Computed values

formula, space group, method, calculated energy band gap [eV]
monoclinic C14H11N3O4, "P2_1, no. 4", DFT-HSE06, 3.03
monoclinic Mg4Zn3Sb2O12, "C2/c, no. 15", DFT-HSE06, 3.63
triclinic CsAuBr2Cl6, "P1, no. 1", r²SCAN+rVV10, 1.56
monoclinic Na2Pb3S4, "C2/m, no. 12", DFT-HSE06, 2.03
tetragonal BaPt2InSn, "P4/nmm, no. 129", DFT-r2SCAN, 0.00
C26H32Cl2N4NiO2, P-1, DFT-HSE06, 3.97
NaAcPo2, R-3m, DFT-HSE06, 1.93
orthorhombic Mg3RhBi, "Pmma, no. 51", DFT-r2SCAN, 0.00
monoclinic Ag3Co2Br8, "C2/m, no. 12", DFT-HSE06, 0.00
monoclinic TlRhO2, "P2_1/m, no. 11", DFT-HSE06, 0.96
monoclinic La6Ru2PdBr3, "C2/m, no. 12", r²SCAN+rVV10, 0.00
monoclinic Sc6As2TeSe3, "C2/m, no. 12", DFT-HSE06, 0.00